First-principles data

MACE-MPA-0 (machine-learned potential) predicts that Ni5Hf [#65] has a frequency of the lowest Γ-point optical mode (negative values denote imaginary frequencies) of 113.5 cm^-1. DFT (LDA) gives HgCu2CdBa [#22] a computed VBM–CBM gap of 0.00 eV.